GGA-PBE gives monoclinic ordered InGa0.5Al0.5O3 [Cm, No. 8] ((001)-plane biaxial strain: +1%) a cell parameter a of 12.86 angstrom, a length of lattice vector b of 3.253 angstrom, a unit-cell parameter c of 6.066 angstrom, a ρ of 5.654 g cm⁻³, a mean nearest-neighbour (NN) spacing of 1.941 angstrom and a shortest O–neighbor distance in the first coordination shell of 1.840 angstrom.